First-principles data

[PBE] zinc blende BP(110) surface (F-43m, cubic), 19.2 Å thin film: electron affinity χ = 4.88 eV
[PBE+D3] BiSb3Te6 (Pm, monoclinic), 2D slab, 2L: electron affinity χ = 4.23 eV